| Compound | Case | Method | Remark | Barrier for a neighbouring Cu atom to hop in [eV] |
|---|---|---|---|---|
| Cu vacancy in amorphous Cu50Zr50 | mean of the per-site values | PBEsol on r2SCAN geometries | not checked against measurements; a learned potential made the glass; sites were chosen for an easy hop of the host's atom | 0.83 |
| Cu vacancy in amorphous Cu50Ta50 | mean of the per-site values | PBEsol on r2SCAN geometries | not checked against measurements; a learned potential made the glass; only 2 sites gave a value; sites were chosen for an easy hop of the host's atom | 0.73 |